DFT results

| Compound | Symmetry | Case | Method | Surface energy γ [J m⁻²] |
|---|---|---|---|---|
| ZnTiN2 | Pna21 | (100) surface, ending in ZnTiN2 over ZnTiN2 | DFT (r2SCAN) | 1.73 |